Computed values

Within rev-vdW-DF2, an ordered monolayer of the carboxylic acid C7H6O2 (R-COOH → RCOO* + ½ H2, R = phenyl) on bare Au(111) surface (surface density 3.43 molecules per nm², 1 in each cell) (remark: this kind of calculation missed its lab check; such tilts were far too large; without the herringbone reconstruction) is found to have an off-normal tilt of the molecular chains of 8 degrees.

Within rev-vdW-DF2, an ordered monolayer of the carboxylic acid C5H10O2 (R-COOH → RCOO* + ½ H2, R = butyl) on bare Ir(111) surface (surface density 5.24 molecules per nm², 1 in each cell) (remark: this kind of calculation missed its lab check; such tilts were far too large) is found to have an off-normal tilt of the molecular chains of 31 degrees.

Within rev-vdW-DF2, an ordered monolayer of the sulfonic acid C10H5F17O3S (R-SO3H → RSO3* + ½ H2, R = 1H,1H,2H,2H-perfluorodecyl) on bare Pt(111) (2.5 molecules per nm², 1 per cell) (remark: this kind of calculation missed its lab check; such tilts were far too large) is found to have an off-normal tilt of the molecular chains of 51 degrees.

Within rev-vdW-DF2, an ordered monolayer of the amine C10H6F17N (R-NH2 → RNH2*, R = 1H,1H,2H,2H-perfluorodecyl) on bare NiAl(110) (2.89 molecules per nm², 1 per cell) (remark: this kind of calculation missed its lab check; such tilts were far too large) is found to have an off-normal tilt of the molecular chains of 49 degrees.

An ordered monolayer of the carboxylic acid C12H25NO2 (R-COOH → RCOO* + ½ H2, R = 11-aminoundecyl) on clean RuAl(110) surface (surface density 3.99 molecules per nm², 1 in each cell) was studied in rev-vdW-DF2 (remark: this kind of calculation missed its lab check; r2SCAN+rVV10's magnetism here may be an artefact; such tilts were far too large), where its off-normal tilt of the molecular chains equals 45 degrees.